First-principles data

When ordered Sc0.5In0.5N (Pmma, no. 51) is calculated with GGA-PBEsol, the effective mass of electrons is 0.34 m_0.
When HfPt2S3Se3 (Cm, no. 8) is calculated with r2SCAN+D3(BJ), the effective mass of electrons is 0.47 m_0.
When CsLiCuAgBr4 (C2, no. 5) is calculated with BLYP, the effective mass of electrons is 0.62 m_0.
We ran HSE on a 2D form of tungsten(IV) telluride (P-6m2, no. 187) (N = 3 layers) and found that its effective mass of electrons is 0.27 m_0.
When ScInS3 (P21/m, no. 11) is calculated with r2SCAN+D3(BJ), the effective mass of electrons is 0.93 m_0.
When AlSiO3 (P-31m, no. 162) is calculated with vdW-DF3-opt2 (remark: doubtful), the effective mass of electrons is 1.15 m_0.
When Al4AsSb3 (I-42m) is calculated with r²SCAN, the effective mass of electrons is 0.24 m_0.
When ZrSn2PtSe8 (C2, no. 5) is calculated with BEEF-vdW, the effective mass of electrons is 0.73 m_0.
We ran DFT-LDA on Zn2HfGeO6 (R3, no. 146) and found that its effective mass of electrons is 0.32 m_0.
We ran GGA-PBEsol on Ba3Mo2O9 (R-3c, no. 167) and found that its effective mass of electrons is 2.90 m_0.
We ran r2SCAN+D3(BJ) on Bi2Sb4Se9 (P-1, no. 2) and found that its effective mass of electrons is 0.14 m_0.
When a 2D form of MoSSe (R3m, no. 160) (1L nanosheet) is calculated with DFT-LDA, the effective mass of electrons is 0.50 m_0.
When Rb2CaH4 (I4/mmm, no. 139) is calculated with AK13 (remark: doubtful), the effective mass of electrons is 1.74 m_0.
We ran rev-vdW-DF2 on a 2D form of cobaltic chloride (R-3, no. 148) (N = 2 layers) (remark: doubtful) and found that its effective mass of electrons is 8.07 m_0.
We ran GGA-PBEsol on Na2CdSiS4 (I-42m, no. 121) and found that its effective mass of electrons is 0.29 m_0.
We ran TASK on Pb2CdSe2Te (P-3m1) (remark: doubtful) and found that its effective mass of electrons is 0.19 m_0.
When Ra2PbTeO6 (Fm-3m, no. 225) is calculated with r2SCAN+rVV10, the effective mass of electrons is 0.36 m_0.
When a sheet of PtOF2 (Pca21) (2 layers) is calculated with HSE06+D3, the effective mass of electrons is 1.30 m_0.
When ScIn3Ga4O12 (C2/m, no. 12) is calculated with r²SCAN, the effective mass of electrons is 0.26 m_0.
When RbMgP (P4/nmm, no. 129) is calculated with HSE, the effective mass of electrons is 0.20 m_0.
We ran GGA-PBEsol on MgGaAlSe2Te2 (C2, no. 5) (remark: doubtful) and found that its effective mass of electrons is 0.27 m_0.
When Ag2HgGeTe2S2 (C2) is calculated with r²SCAN, the effective mass of electrons is 0.08 m_0.
When Hg2TeO4 (P2/c, no. 13) is calculated with GGA-PBEsol, the effective mass of electrons is 0.20 m_0.
We ran r²SCAN on ordered Al1.5Ga2.5C3 (Pm, no. 6) and found that its effective mass of electrons is 0.25 m_0.
When InAlS3 (C2/m, no. 12) is calculated with r2SCAN+D3(BJ), the effective mass of electrons is 0.30 m_0.
We ran BEEF-vdW on Pb5SnTe6 (C2/m, no. 12) (remark: doubtful) and found that its effective mass of electrons is 0.14 m_0.
We ran GGA-PBEsol on MgBeSnPbP4 (I-4) and found that its effective mass of electrons is 0.32 m_0.
We ran LMBJ on Ba2SrCaP2O (Immm) and found that its effective mass of electrons is 0.36 m_0.
We ran vdW-DF2 on Sn2PtSe6 (P-31m, no. 162) and found that its effective mass of electrons is 0.48 m_0.
We ran GGA-PBEsol on Rb2H2Te (C2/c, no. 15) and found that its effective mass of electrons is 0.89 m_0.
We ran r²SCAN on ordered Rb0.5K2.5As (P3m1, no. 156) and found that its effective mass of electrons is 0.15 m_0.
We ran DFT-LDA on Ga2Te4Se (C2/m, no. 12) and found that its effective mass of electrons is 0.28 m_0.